Calculated properties

Sn₂GeSi₃N₈ (space group No. 5), +1.6% equibiaxial strain in (001) | GGA-PBE | lattice parameter a: 9.877 Å | unit-cell parameter b: 7.035 Å | cell parameter along the c axis: 6.847 Å | density: 4.993 g cm⁻³ | average nearest-neighbour interatomic distance: 1.813 Å | distance from nitrogen to the closest atom in its first coordination shell: 1.745 Å
FeGe₂ (space group No. 69), +2% equibiaxial strain in (110) | GGA-PBEsol | lattice parameter a: 4.980 Å | unit-cell parameter b: 8.142 Å | cell parameter along the c axis: 8.412 Å | density: 7.832 g cm⁻³ | average nearest-neighbour interatomic distance: 2.521 Å | distance from iron to the closest atom in its first coordination shell: 2.490 Å [measured: unstrained FeGe2 (tetragonal, I4/mcm): density 7.7 g/cm³]
ZrSiC₂ (space group No. 156) | GGA-PBEsol | lattice parameter a: 3.322 Å | cell parameter along the c axis: 22.06 Å | density: 4.516 g cm⁻³ | average nearest-neighbour interatomic distance: 1.980 Å
In3GaSe3S (space group P3m1), +2% biaxial strain in the (0001) plane | r²SCAN+D3(BJ) | lattice parameter a: 3.990 Å | cell parameter along the c axis: 16.41 Å | density: 5.014 g cm⁻³ | average nearest-neighbour interatomic distance: 2.586 Å | distance from indium to the closest atom in its first coordination shell: 2.550 Å | longest In–X distance (X = first-shell neighbor): 2.791 Å